First-principles data

With RPBE on r2SCAN geometries, we obtain for Sn substituting for B in NbB₂ in P6/mmm (remark: not checked against measurements) a solution energy of Sn relative to bulk Sn and bulk B of 8.35 eV. Calculations on Cr on Al's site in Ru2Al3 in I4/mmm (the lowest of the inequivalent sites, rich limits set by the pure elements or spontaneous vacancies, ignoring other compounds) with DFT (r2SCAN) (remark: not checked against measurements) yield a Cr impurity formation energy in the Ru-rich limit, referenced to bulk Cr of 0.27 eV and a Cr impurity formation energy in the Al-rich limit, referenced to bulk Cr of 1.55 eV. With PBEsol on r2SCAN geometries, we obtain for Cr on Ta's site in Ta4N3 in I4/mmm (vacancy-ordered rock-salt structure, the lowest of the inequivalent sites) (remark: not checked against measurements) a solution energy of Cr relative to bulk Cr and bulk Ta of 1.39 eV. With DFT (r2SCAN), we obtain for Cd substituting for W in W₂C in P3̄1m (rich limits from the elemental reference phases or the onset of spontaneous vacancy formation, neglecting secondary compound phases) (remark: not checked against measurements) a Cd impurity formation energy in the W-rich limit, referenced to bulk Cd of 2.54 eV and a Cd impurity formation energy in the C-rich limit, referenced to bulk Cd of 2.50 eV. Calculations on one Xe atom in amorphous phase of GeSe₂ (at the minimum-energy site of one simulation cell, centre 3.24 Å from the closest atom of the guest-free glass, closest contact Xe···Se = 3.78 Å) with rev-vdW-DF2 on r2SCAN+rVV10 geometries (remark: not checked against measurements; a learned potential made the glass) yield an energy of solution from the gas phase (negative if energetically favourable) of -0.19 eV. With DFT (r2SCAN), we obtain for Be on Si's site in NiSi2 in Fm-3m (rich limits set by the pure elements or spontaneous vacancies, ignoring other compounds) (remark: not checked against measurements) a Be impurity formation energy in the Ni-rich limit, referenced to bulk Be of -0.95 eV and a Be impurity formation energy in the Si-rich limit, referenced to bulk Be of -0.78 eV. With PBEsol on rescaled r2SCAN geometries, we obtain for Cl at a vacancy trap on the Ir sublattice of IrO₂ in P4₂/mnm (Cl neighboring 4 O, incl. Ir vacancy formation, μ_Cl from Cl₂(g), μ_Ir from pure Ir) (remark: not checked against measurements) an E_sol (no ZPE) of 4.99 eV and a solution energy with zero-point vibrational energy (ZPVE) evaluated at the r2SCAN level of 5.02 eV. Calculations on interstitial Cl in Nb in Im3̄m (ground-state configuration, Cl adjacent to 6 Nb, Cl₂ gas as the Cl reservoir) with RPBE on rescaled r2SCAN geometries (remark: not checked against measurements) yield an E_sol (no ZPE) of 1.41 eV and a solution energy with zero-point vibrational energy (ZPVE) evaluated at the r2SCAN level of 1.46 eV. With DFT (r2SCAN), we obtain for interstitial In in Mo₂C in Pbcn (remark: not checked against measurements) an In defect formation energy (reference: elemental bulk In) of 7.66 eV. Calculations on Sb on W's site in WSi2 in I4/mmm with PBEsol on r2SCAN geometries (remark: not checked against measurements; may not be converged with the cell's size) yield a solution energy of Sb relative to bulk Sb and bulk W of 6.80 eV. Calculations on interstitial H in Ta₄N₅ in I4/m (minimum-energy configuration, H uptake from H₂ gas) with RPBE on rescaled r2SCAN geometries (remark: not checked against measurements) yield an E_sol (no ZPE) of 1.33 eV and a solution energy with zero-point vibrational energy (ZPVE) evaluated at the r2SCAN level of 1.51 eV. Calculations on I at a vacancy trap on the Ir sublattice of IrSi in Pnma (I with 6 Si and 4 Ir neighbors, including Ir vacancy formation, chemical potentials from gaseous I2 for I and the pure element for Ir) with PBEsol on rescaled r2SCAN geometries (remark: not checked against measurements) yield an E_sol (no ZPE) of 5.06 eV and a solution energy with zero-point vibrational energy (ZPVE) evaluated at the r2SCAN level of 5.08 eV. Calculations on Cd on C's site in HfC in Fm-3m with DFT (r2SCAN) (remark: not checked against measurements) yield a defect formation energy of dissolved Cd, carbon chemical potential from diamond, Cd from its bulk of 6.15 eV. With DFT (r2SCAN), we obtain for an interstitial Bi in p-OSG (SiCOH), CH3/Si = 2/3 (net charge 0, mean of per-cell minimum-energy sites) (remark: not checked against measurements; the glass is a bond-switching model) a solution energy with respect to elemental bulk Bi of 2.17 eV and a solution energy (atomic Bi reference) of -0.11 eV. With PBEsol on r2SCAN geometries, we obtain for interstitial Li in Hf in P6₃/mmc (remark: not checked against measurements) a Li defect formation energy (reference: elemental bulk Li) of 2.87 eV. Calculations on Bi substituting for Pd in Pd₂Si in P6̄2m (most stable of the symmetry-inequivalent sites, chemical-potential limits from the pure elements or the onset of spontaneous vacancies, other compounds neglected) with DFT (r2SCAN) (remark: not checked against measurements) yield a Bi impurity formation energy in the Pd-rich limit, referenced to bulk Bi of 2.43 eV and a Bi impurity formation energy in the Si-rich limit, referenced to bulk Bi of 1.40 eV.